Calculated properties

formula; system; functional; remark; minimum adsorbate–surface Si–Ir distance [Å]; minimum adsorbate–surface I–Ir distance [Å]; d_max(Si-H) within the adsorbate [Å]; length of the Si–I bond in the adsorbed state [Å]
SiH2I adsorbed on silicon-terminated IrSi(011) (lattice axes b < a < c) with a precoverage of 19.1 Ir per nm²; A = 1.57 nm²; rev-vdW-DF2; "the surface itself rearranges; an adsorbed state may be short-lived"; 2.27; 2.67; 1.50; 2.66